Simulation summary

| Crystal | Space group | System | Method | Result |
|---|---|---|---|---|
| Al4GaIn3SbAs7 | Pm | - | MACE-MPA-0 (machine-learned potential) | ΔE_f -0.30 eV/atom |
| Zn2AuMg | I-4m2 | (100) facet, d_slab = 10.1 Å | HSE06 hybrid DFT | calculated energy gap 0.00 eV |
| Sc3P2 | Pnma | arsenic substituting for phosphorus (8-fold site), 6.25% As substitution | GGA-PBEsol | mean density of states in a window of roughly ±0.4 eV centred on E_F 0.758 states/eV per atom |
| thortveitite-type scandium digermanate | - | - | HSE06 hybrid DFT | length of lattice vector a 6.545 angstrom; unit-cell edge length b 8.719 angstrom; c lattice constant 4.923 angstrom; mass per unit volume 4.208 g/cc; mean nearest-neighbour distance 1.803 angstrom; conventional-cell β 102.7 deg |